Simulation summary

We ran PBEsol on the (001) surface of ZrNb2CN2 [I4/mmm] (20.0 Å film) and found that its specific surface energy is 1.25 J/m^2. When the (001) face of orthorhombic Mo$_2$Fe [Fmmm] (12.9 Å film) is calculated with PBE, the specific surface energy is 2.94 J/m^2. When the (11-20) surface of Ga2PSb [R-3m] (3.7 Å film) is calculated with optB88-vdW (remark: doubtful: it includes the strain energy of another functional's geometry), the specific surface energy is 0.49 J/m^2. When the (100) face of MoSi2-type FeAl$_2$ (4.5 Å film) is calculated with PBE (remark: doubtful), the specific surface energy is 2.52 J/m^2. We ran PBE on the (100) face of orthorhombic PdNiSi$_2$ [Pmn2$_1$] (6.8 Å film) (remark: doubtful: it includes the strain energy of another functional's geometry) and found that its specific surface energy is 1.56 J/m^2. When the (010) face of monoclinic InGa$_3$As$_3$Sb [Cm] (10.4 Å film) is calculated with WC (remark: doubtful: it includes the strain energy of another functional's geometry), the specific surface energy is 0.55 J/m^2. We ran PBEsol on the (11$\bar{2}$0) face of trigonal Be$_2$BiI [P3m1] (10.3 Å film) (remark: doubtful: the cells may differ in a second way, such as a distortion that only some of them made, so their differences needn't come from the stated change) and found that its specific surface energy is 0.01 J/m^2. We ran PBE on the (100) surface of RbLiS [P4/nmm] (13.1 Å film) (remark: doubtful: it includes the strain energy of another functional's geometry) and found that its specific surface energy is 0.34 J/m^2. When the (001) face of B20 RuGe (4.8 Å film) is calculated with PBEsol, the specific surface energy is 1.54 J/m^2. We ran PBE on the (010) face of monoclinic LiSbSe$_2$ [Cm] (8.6 Å film) and found that its specific surface energy is 0.18 J/m^2. When the (11-20) surface of TiTaC [P3m1] (6.1 Å film) is calculated with PET-OMat-S (machine-learned potential), the specific surface energy is 2.85 J/m^2. When the (001) face of monoclinic FeAsS [P2$_1$/c] (8.0 Å film) is calculated with PET-OMat-S (machine-learned potential), the specific surface energy is 0.97 J/m^2. We ran PET-OMat-S (machine-learned potential) on the (11$\bar{2}$0) face of trigonal InAl$_2$As$_3$ [P3m1] (4.1 Å film) and found that its specific surface energy is 0.48 J/m^2. When the (001) face of monoclinic Ni$_2$GeSi [P2$_1$/m] (5.7 Å film) is calculated with r2SCAN, the specific surface energy is 1.49 J/m^2. When the (100) face of tetragonal LaZn$_2$InAs [P4/nmm] (7.1 Å film) is calculated with MACE-MPA-0 (machine-learned potential), the specific surface energy is 0.53 J/m^2. When Fe (α (bcc), Im-3m) is measured, the mean surface energy is 2.2 J/m². We ran PET-OMat-S (machine-learned potential) on the (001) surface of bcc Fe [Im-3m] (9.8 Å film) and found that its specific surface energy is 2.67 J/m^2. In experiments on NaCl (Fm-3m), the surface energy is 0.3 J/m² (experimental). We ran PBEsol on the (110) surface of rock-salt NaCl [Fm-3m] (4.0 Å film) and found that its specific surface energy is 0.31 J/m^2. We ran PBE on the (110) surface of CrAu4 [I4/m] (4.6 Å film) and found that its specific surface energy is 0.94 J/m^2. We ran PBEsol on the (11-20) surface of Al2AsSb [R3m] (8.4 Å film) and found that its specific surface energy is 0.63 J/m^2. We ran PET-OMat-S (machine-learned potential) on the (11$\bar{2}$0) face of rhombohedral CoPd [R$\bar{3}$m] (7.9 Å film) and found that its specific surface energy is 1.68 J/m^2. When the (010) face of orthorhombic TiMo$_2$ [Fmmm] (9.1 Å film) is calculated with r2SCAN+rVV10 (remark: doubtful: it includes the strain energy of another functional's geometry), the specific surface energy is 2.82 J/m^2. When the (11$\bar{2}$0) face of trigonal AlB$_2$P$_3$ [P3m1] (5.1 Å film) is calculated with RPBE (remark: doubtful: it includes the strain energy of another functional's geometry), the specific surface energy is 0.96 J/m^2. When the (100) face of monoclinic CoNiB$_2$ [P2$_1$/m] (3.7 Å film) is calculated with PET-OMat-S (machine-learned potential), the specific surface energy is 2.35 J/m^2. We ran PBE on the (010) face of alumotantite (AlTaO$_4$) (5.6 Å film) (remark: doubtful: it includes the strain energy of another functional's geometry) and found that its specific surface energy is 0.76 J/m^2.